## the reaction CH* → C* + H* on Rh(100)
RPBE//rev-vdW-DF2 results
remark: not checked against measurements
reaction energy E_rxn, non-interacting separate adsorbates: -0.11 eV